When tris(acetylacetonato)ruthenium adsorbed on a full inhibitor layer of acetic acid (bound by AcOH + OH* → C2H3O2* + H2O; 0.7 per nm²) on SiOCH, modeled as methylated amorphous SiO2 with 2.8 Si-CH3 and 1.4 OH per nm² (1.45 nm² cell) is calculated with HSE06-D3(BJ)//r²SCAN+rVV10 (remark: not checked against measurements; crowded by its periodic images; one patch of a glass that a learned potential made; the slab may have a lower form), the molecular adsorption energy (negative if bound) is -1.18 eV.
When bis(tert-butylimido)bis(dimethylamido)molybdenum adsorbed on a full inhibitor layer of acetylacetone (enol) (bound by Hacac + NH2* → C5H7O2* + NH3; 3.4 per nm²), less one molecule per cell, on amorphous Si3N4 with surface densities of 4.3 NH2 and 4.3 NH per nm² (1.16 nm² cell) is calculated with r²SCAN+rVV10 (remark: not checked against measurements; crowded by its periodic images; one patch of a glass that a learned potential made; the slab has a lower form), the molecular adsorption energy (negative if bound) is -0.89 eV.
When HfCl4 adsorbed on a full inhibitor layer of acetylacetone (enol) (bound by Hacac → C5H7O2* + ½ H2; 2.5 per nm²) on clean ruthenium (0001) surface (1.57 nm² cell) is calculated with optB88-vdW//r²SCAN+rVV10 (remark: not checked against measurements), the molecular adsorption energy (negative if bound) is -1.26 eV.
We ran rev-vdW-DF2//r²SCAN+rVV10 on (cyclopentadienyl)tris(dimethylamido)hafnium adsorbed on a full inhibitor layer of butanal (bound by butanal → C4H7O* + ½ H2; 4.0 per nm²) on clean tungsten (110) surface (1.48 nm² cell) (remark: not checked against measurements) and found that its molecular adsorption energy (negative if bound) is -0.55 eV.
When bis(tert-butylimido)bis(dimethylamido)molybdenum adsorbed on a full inhibitor layer of ethanol (bound by EtOH + OH* → C2H5O* + H2O; 5.4 per nm²), less one molecule per cell, on amorphous Al2O3 with 7.2 OH per nm² (1.11 nm² cell) is calculated with HSE06-D3(BJ)//r²SCAN+rVV10 (remark: not checked against measurements; crowded by its periodic images; one patch of a glass that a learned potential made; the slab has a lower form), the molecular adsorption energy (negative if bound) is -1.11 eV.
We ran rev-vdW-DF2//r²SCAN+rVV10 on GaCl3 adsorbed on a full inhibitor layer of butanethiol (bound by BuSH → C4H9S* + ½ H2; 5.9 per nm²) on clean molybdenum (110) surface (1.54 nm² cell) (remark: not checked against measurements) and found that its molecular adsorption energy (negative if bound) is -0.35 eV.
When methoxo(methyl)bis(methylcyclopentadienyl)hafnium adsorbed on a full inhibitor layer of (dimethylamino)trimethylsilane (bound by SiMe3(NMe2) + H* → SiC3H9* + C2H7N; 2.5 per nm²), less one molecule per cell, on a-HfO2 with a surface OH coverage of 6.7 per nm² (1.19 nm² cell) is calculated with ωB97M-V//r²SCAN+rVV10 (remark: not checked against measurements; one patch of a glass that a learned potential made), the molecular adsorption energy (negative if bound) is -1.35 eV.